Simulation summary

| Crystal | Symmetry | Method | Formation energy [eV/atom] |
|---|---|---|---|
| BiGe2Sb3Se8 | Cm | rev-vdW-DF2 | -0.07 |